Fe14CoNi (I4/mmm) by rSCAN -> average volume per atom 12 Å3/atom
alpha-magnesium sesquicarbide, Li substitutional on Mg (Li_Mg), 1-in-16 replacement by r2SCAN (remark: doubtful: the moment doesn't fit the electron count, so bands are partly filled on this k-mesh) -> calculated max. energy gap near E_F 1.723 eV, calculated E_gap (HOMO-LUMO) 0.000 eV